DFT results

Q: What does DFT (PBEsol) give for NbPo2H in R3m?
A: The calculated smallest direct gap is 1.066 eV.

Task: estimate the DFT (PBEsol) result for the BaSO4(100) surface in Pnma, orthorhombic (13.3 Å thin film).
Answer: electron affinity χ 0.7 eV

Q: What does r2SCAN meta-GGA give for the TiNb3C3(11-20) surface in R3m, rhombohedral (4.6 Å thin film)?
A: The work function Φ is 3.6 eV.

Q: What does HSE06 hybrid DFT give for Ta-site Ti (site 3 of 3) in ordered Ta0.75Nb0.25C in R-3m, rhombohedral (16.7% Ti doping)?
A: The density of states within about 0.4 eV of the Fermi energy is 0.254 states/eV per atom.

Q: What does HSE06 hybrid DFT give for neutral interstitial He in Th3P4-type La3Te4 (supercell size: 28 atoms)?
A: The density of states within about 0.4 eV of the Fermi energy is 0.606 states/eV per atom.

Task: estimate the PET-OMAD-S (machine-learned potential) result for ZrNb3Al2C2 in P3m1, trigonal.
Answer: GH 100.7 GPa, Hill-averaged Young's modulus 246.4 GPa, elastic stiffness coefficient c11 266.5 GPa, elastic stiffness coefficient c12 76.49 GPa, elastic stiffness coefficient c13 95.37 GPa and elastic stiffness coefficient c33 271.4 GPa

Task: estimate the PET-MAD-S 1.6 (machine-learned potential) result for Zr2Ta2WC5 in C2/m.
Answer: V/N 12 A^3/atom

Task: estimate the r2SCAN+SOC result for a neutral vacant Sb site (next to 4 Al) in ordered Ga0.5Al0.5Sb in R3m, rhombohedral (32-atom host supercell, chemical potentials taken from the elemental phases) (remark: doubtful: it includes the strain energy of another functional's geometry).
Answer: formation energy E_f 3.8 eV

Task: estimate the PBEsol0 result for a neutral vacant Ga site in PdCuGaO4 in Imma, orthorhombic (supercell size: 28 atoms).
Answer: M_tot per cell 3 Bohr magnetons and largest atomic spin magnetic moment 0.708 Bohr magnetons

Task: estimate the r2SCAN meta-GGA result for SrHN in I4mm, tetragonal.
Answer: formation energy per atom -0.8 eV per atom

Task: estimate the DFT (PBEsol) result for a neutral Cu antisite on the Se site in KCuSe in P6_3/mmc, hexagonal (supercell size: 24 atoms) (remark: doubtful: the moment doesn't fit the electron count, so bands are partly filled on this k-mesh).
Answer: M_tot per cell 0.555 Bohr magnetons and largest atomic spin magnetic moment 0.056 Bohr magnetons

Q: What does DFT-LDA give for the (010) surface of SnSi8C in Cm (3.7 Å film)?
A: The IP is 5.2 eV.